DFT results

Ni(CH3C(CH2)CH3)Cl adsorbed on Al-terminated NiAl(100) by RPBE//rev-vdW-DF2 (remark: the same calculation in rev-vdW-DF2 missed its lab check; a bond is so stretched that an adsorbate may be little more than its pieces) -> formation energy (against Ni(s), CH4(g), HCl(g) and H2(g)) 1.36 eV
Ir(100) with adsorbed NH2 by r2SCAN+rVV10//rev-vdW-DF2 (remark: the same calculation in rev-vdW-DF2 missed its lab check) -> formation energy (against NH3(g) and H2(g)) -1.22 eV
vacant O site near the interface of SiO2 on the (001) surface of Si0.5Ge0.5 strained to Si, in a-SiO2, 4.2 Å from interface 1, site bonded to 2 Si, E_F at the Si0.5Ge0.5 VBM, referenced to molecular O2 by HSE (remark: one site in one model; not checked against measurements) -> formation energy (charge 0) 5.36 eV
Hf(cyclo[CCHCHCHCH])CpCl adsorbed on Hf/N-terminated HfN(100) by RPBE//rev-vdW-DF2 (remark: the same calculation in rev-vdW-DF2 missed its lab check) -> formation energy (against Hf(s), CH4(g), HCl(g) and H2(g)) 9.41 eV
cyclo[CCCHCHCH] on the Al/Cu-terminated η2-CuAl(001) surface (b < c < a setting) by rev-vdW-DF2 (remark: this method missed its lab check) -> formation energy (against CH4(g) and H2(g)) 5.67 eV
TaF adsorbed on F-precovered (8.6 nm⁻²) Al-terminated Al3Ta(110), periodic surface cell of 1.4 square nanometres by RPBE//rev-vdW-DF2 (remark: the same calculation in rev-vdW-DF2 missed its lab check on clean surfaces; the surface itself rearranges; the layer rearranges into a higher form than its reference, and a lower one may exist) -> formation energy (against Ta(s), HF(g) and H2(g)) 0.85 eV, change in adsorption energy from the clean surface (positive if weaker) 1.10 eV
AlBr2 adsorbed on Al-terminated D023-ZrAl3(110) by optB88-vdW//rev-vdW-DF2 (remark: the same calculation in rev-vdW-DF2 missed its lab check) -> formation energy (against Al(s), HBr(g) and H2(g)) -3.71 eV
Ta(CH3)(NH)Cl* on the N-terminated ε-TaN(10-11) surface by RPBE//rev-vdW-DF2 (remark: the same calculation in rev-vdW-DF2 missed its lab check; some starts fell apart, so it may be short-lived) -> formation energy (against Ta(s), CH4(g), HCl(g), NH3(g) and H2(g)) -2.67 eV
atomic Si adsorbed on Ni/Si-terminated NiSi(111) precovered with 2.6 Si per nm², periodic surface cell of 1.16 square nanometres by optB88-vdW//rev-vdW-DF2 (remark: the same calculation in rev-vdW-DF2 missed its lab check on clean surfaces) -> formation energy (against SiH4(g) and H2(g)) 0.21 eV, change in adsorption energy from the clean surface (positive if weaker) 0.73 eV
CH2C(O)CHCCH(ads) on RuAl(110) with Al/Ru termination by RPBE//rev-vdW-DF2 (remark: the same calculation in rev-vdW-DF2 missed its lab check) -> formation energy (against CH4(g), H2O(g) and H2(g)) 6.93 eV
single Ru adatom on Ru(10-15) with O preadsorbed at 11.8 × 10¹⁴ atoms/cm², periodic surface cell of 1.35 square nanometres by rev-vdW-DF2 (remark: this method missed its lab check on clean surfaces; the layer rearranges into a higher form than its reference, and a lower one may exist; the search may have missed a lower arrangement of the layer) -> formation energy (against Ru(s)) -0.08 eV, change in adsorption energy from the clean surface (positive if weaker) -0.50 eV
interstitial H near the interface of SiO2 on relaxed Si0.25Ge0.75(001), 1.8 Å into the Si0.25Ge0.75 from interface 2, bonded to 1 Ge + 1 Si at charge +1, bonded to 1 Si at charge -1, Fermi level at the VBM of Si0.25Ge0.75, against H2 molecules by r²SCAN (remark: one site in one model; not checked against measurements) -> formation energy (charge +1) 0.96 eV, formation energy (charge 0) 0.96 eV, formation energy (charge -1) 0.85 eV
Si on Hf's site near the interface of Hf0.5Zr0.5O2/SiO2 on Si(001), 0.8 Å into the amorphous SiO2 from interface 2, the first interface of SiO2 with Hf0.5Zr0.5O2, at a site bonded to 5 O, Fermi level at the VBM of Si, against Si and hcp Hf by HSE (remark: one site in one model; a hybrid's energy for a metal is a doubtful reference; not checked against measurements) -> formation energy (charge -1) 4.90 eV, formation energy (charge -2) 5.71 eV
oxygen vacancy near the interface between amorphous Al2O3 and ZnO(11-20), 2.3 Å into the ZnO from interface 1, at a site bonded to 4 Zn, Fermi level at the VBM of ZnO, against O2 molecules by HISS (remark: one site in one model; not checked against measurements) -> formation energy (charge +2) -1.20 eV, formation energy (charge +1) 1.90 eV, formation energy (charge 0) 4.51 eV
CH3N adspecies on the Al termination of Ni2Al3(10-11) by RPBE//rev-vdW-DF2 (remark: the same calculation in rev-vdW-DF2 missed its lab check) -> formation energy (against CH4(g), NH3(g) and H2(g)) 0.41 eV
interstitial O in amorphous In-Ga-Zn oxide (In:Ga:Zn = 2:1:1), at a site where it rests at charge 0 as a peroxide ion, with O bonded to In at 2.12 Å, In at 2.22 Å, and O bonded to Zn at 2.01 Å, In at 2.16 Å, Fermi level at the conduction band minimum, against ½O2 by HISS (remark: a learned potential made the glass; not checked against measurements, and a related check on crystals missed; a single hole may be bound too weakly; one site in one model) -> formation energy (charge -1) 0.06 eV